Computed values

trigonal SnHfSSe3 (P3m1, No. 156); r2SCAN+D3(BJ); theoretical width of the largest electronic gap close to EF: 0.641 eV; theoretical gap between the highest occupied and lowest unoccupied levels: 0.641 eV
monoclinic ScGaAl2N4 (scandium gallium aluminum nitride) (Pm, No. 6), Cd substituting for Al (Cd(Al)) (site 2 of 2), 1 in 8; DFT (PBEsol) (remark: doubtful: the moment doesn't fit the electron count, so bands are partly filled on this k-mesh); theoretical width of the largest electronic gap close to EF: 2.550 eV; theoretical gap between the highest occupied and lowest unoccupied levels: 0.000 eV
As2Se3, I substituting for Se (I(Se)) (site 1 of 3) in a sheet, 8.33% I; DFT-LDA; theoretical width of the largest electronic gap close to EF: 0.546 eV; theoretical gap between the highest occupied and lowest unoccupied levels: 0.000 eV
BiSbSTe2, P substituting for Te (P(Te)) (next to 2 Bi and 1 Sb) in a sheet, 25% P; LAK; theoretical width of the largest electronic gap close to EF: 1.290 eV; theoretical gap between the highest occupied and lowest unoccupied levels: 0.000 eV
SnSiO4 (P21), neutral O vacancy (site 2 of 4), 24-atom cell; HSE06@PBE; theoretical width of the largest electronic gap close to EF: 4.257 eV; theoretical gap between the highest occupied and lowest unoccupied levels: 4.257 eV
Al2O3 (R3m); WC; theoretical width of the largest electronic gap close to EF: 4.247 eV; theoretical gap between the highest occupied and lowest unoccupied levels: 4.247 eV [expt.: Al2O3 (phase not stated): band gap = 9.0 eV (approximate)]
MnFeV2O7 (C2); hybrid DFT (HSE06) (remark: doubtful); theoretical width of the largest electronic gap close to EF: 1.012 eV
triclinic ordered Sc0.5In0.5N (P-1, No. 2); hybrid DFT (HSE06); theoretical width of the largest electronic gap close to EF: 2.338 eV; theoretical gap between the highest occupied and lowest unoccupied levels: 2.338 eV